* Ge(100)-2×1 with the dangling bond of every dimer atom saturated by one H, etch step F2(g) → F (on a further Ge and a further Ge) + F (on the site's neighbour Ge), with the surface's Ge-Ge parted (the first reaction of F2 near the Ge-Ge back bond of (*Ge)2(*GeH)GeF), 1.28 nm² surface cell: r2SCAN+rVV10 (remark: this method missed its lab check on barriers; another bond may react more easily; no saddle was found) activation barrier (from the start of the path) 0.00 eV
* amorphous indium zinc oxide with an atomic In:Zn ratio of 1:2, O atom (bonded to 1 In and 3 Zn; 3.78 Å from the defect) at an O vacancy holding one H (charge -1; as H on metal; the missing O was bonded to 1 In and 3 Zn; nearest metals Zn at 1.9 Å, Zn at 2.1 Å, In at 2.3 Å, Zn at 2.4 Å and Zn at 2.8 Å): r2SCAN (remark: such values missed their lab check; a learned potential made the glass; it may ionize in a larger cell; metals trap two of the electrons, and in HSE06 such forms are almost never as stable as charge +1) quadrupole coupling C_Q of ¹⁷O 3.75 MHz, field-gradient asymmetry η 0.37
* 4H-carborundum, Be incorporated on the C sublattice, 4H polytype, charge +1, spin 3/2, on the quasi-cubic site of C, about C3v symmetry, nucleus: C with 4 Si at 1.85 to 1.90 Å, 3.09 Å from the atom with the most spin, mean of 3 alike: HSE06 (remark: this charge is never the stable one) principal ¹³C hyperfine value (smallest in size) 4.62 MHz, principal ¹³C hyperfine value (middle in size) 5.16 MHz, principal ¹³C hyperfine value (largest in size) 11.7 MHz, core-polarization part of the isotropic ¹³C hyperfine coupling -2.28 MHz
* monoclinic HfO2 in P21/c, Ti on Hf's site next to interstitial N, net spin 0 μB at charge +1 and 1 μB at charge 0, in a metastable form at charge 0: DD-r2SCAN (remark: one charge is never the lowest (negative U); such barriers missed their lab check, and real ones can be far lower) classical capture barrier from the configuration-coordinate curves (electron capture at charge +1) 0.76 eV, Marcus capture barrier (electron capture at charge +1) 0.74 eV
* reactant complex of the gas-phase ligand exchange Al(CH3CH(CH3)O)(CH3)2 + Ga(CH3)3 → Al(CH3)3 + Ga(CH3CH(CH3)O)(CH3)2, singlet spin state: ωB97M-V//ωB97X-D3(BJ) (remark: not checked against measurements) enthalpy at 298 K relative to the separated reactants -51.8 kJ/mol
* V_O containing one H in amorphous In_1Sn_1Zn_1O_x, E_F at the CBM, chemical potentials referenced to ½O2 and ½H2: HISS (remark: a learned potential made the glass; not checked against measurements) standard deviation over sites of the formation energy (charge +1) 0.32 eV
* a-InGaZnO (In:Ga:Zn = 4:2:3), O atom (bonded to 2 In and 1 Ga; 3.18 Å from the defect) at an O vacancy with one H 3.5 Å away (charge -1; as H on metal; the missing O was bonded to 3 In and 1 Zn; the metals nearest to the vacant site are In at 1.9 Å, In at 2.2 Å, In at 2.2 Å, In at 2.4 Å and Zn at 2.9 Å): LAK on r2SCAN geometries (remark: such values missed their lab check; a learned potential made the glass; it may ionize in a larger cell; metals trap two of the electrons, and in HSE06 such forms are almost never as stable as charge +1) quadrupole coupling C_Q of ¹⁷O 3.58 MHz
* c-elemental silicon, substitutional C impurity paired with a substitutional Te impurity, charge +1, spin 1/2, about C3v symmetry, nucleus: Te with 3 Si at 2.58 Å, part of the defect, 2.97 Å from the atom with the most spin: r2SCAN on HSE06 geometries (remark: sensitive to the k-mesh) net spin on the atom (in its Voronoi cell) 0.050 electrons
* MgCl2(10-14), ligand transfer Cl* + Zn(C2H5)2 → C2H5* + ZnCl(C2H5), which hands C2H5 to a top Mg atom (originally bonded to 5 Cl), 1.56 nm² cell: RPBE//r2SCAN+rVV10 (remark: not checked against measurements) adsorption energy before reaction (negative if bound) 0.43 eV, reaction energy (from the separated reactants to the adsorbed products, before desorption) 1.68 eV, reaction energy (from the separated reactants to the separated products, in the surface's lowest form found) 1.11 eV
* conversion of HF + Si(OH)3(Ge(SiH3)3) to SiF(OH)3 + GeH(SiH3)3 in water, solutes in molecular (undissociated) form, 1 M in pure water, implicit solvation only: LC-ωPBE-D3(BJ)/SMD//B3LYP-D4 (remark: checked against only a few measurements; the continuum hydrates HF too weakly) Gibbs energy of reaction at 25 °C -120.8 kJ/mol
* the reaction Ni(dmap)2* → Ni(dmap)* + dmap* on Al/Ni-terminated NiAl(110) precovered with 7.3 CH3 per nm², 1.64 nm² cell, dmap: 1-dimethylamino-2-propoxide: harmonic transition-state theory on RPBE//rev-vdW-DF2 (remark: only an estimate, as no saddle converged; may be too fast, as any rise to the separated fragments isn't counted; DFT didn't follow the whole path; the reactant is unbound in this method, so this means little) log10 of the forward rate constant in s⁻¹ (200 °C) -18.7, log10 of the forward rate constant in s⁻¹ (300 °C) -13.2, log10 of the forward rate constant in s⁻¹ (400 °C) -9.4
* a Si vacancy with added 4 H near the interface of Si3N4 on Si(001), 1.2 Å into the Si from interface 1: HSE06 (remark: one site in one model) net spin moment (charge state +1) 1 μB, largest Hirshfeld spin of one atom, on Si (charge state +1) 0.47 μB
* transition state of the gas-phase protolysis Pt(MeCp)(CH3)3 + CH3SH → Pt(CH3S)(MeCp)(CH3)2 + CH4, singlet-state reaction: ωB97X-D3(BJ) Pt-C distance (breaking bond) 2.25 Å, Pt-C Mayer bond order (breaking bond) 0.55, H-S distance (breaking bond) 1.64 Å, H-S Mayer bond order (breaking bond) 0.47, Pt-S distance (forming bond) 2.47 Å, Pt-S Mayer bond order (forming bond) 0.54
* Co (cobalt metal) in Fm-3m, vacancy-trapped helium, ferromagnetic, He with 12 Co neighbors: RPBE (remark: not checked against measurements) binding energy of interstitial He to the vacancy (positive if they attract, without zero-point energy) 2.46 eV, binding energy of interstitial He to the vacancy (positive if they attract, with zero-point energy) 2.47 eV
* interstitial O near the Al2SiO5/GaN(0001) interface, 5.4 Å into the GaN from interface 2, the N face, (000-1), of GaN against Al2SiO5, bonded to 4 Ga at charge +2, bonded to 3 Ga at charge -2: HSE06 (remark: one site in one model; includes a wider rearrangement of the stack; the defect moves or rebonds away from this site; this method missed its lab check) vertical level above valence band of GaN (charge +1 to +2) 0.50 eV, relaxation energy after the vertical transition (charge +1 to +2) 1.00 eV, mass-weighted displacement ΔQ between the charge states (+2/+1) 2.7 amu^½ Å
* a-InGaZnO (In:Ga:Zn = 1:4:1), O atom (bonded to 3 Ga; 3.88 Å from the defect) at an O vacancy holding two H (charge +2; as one H on metal and a hydroxyl; the missing O was bonded to 2 Ga and 1 Zn; nearest metals Ga at 1.8 Å, Ga at 1.9 Å, Zn at 2.6 Å, Ga at 2.9 Å and Ga at 3.7 Å): LAK on r2SCAN geometries (remark: such values missed their lab check; a learned potential made the glass) quadrupole coupling C_Q of ¹⁷O 5.74 MHz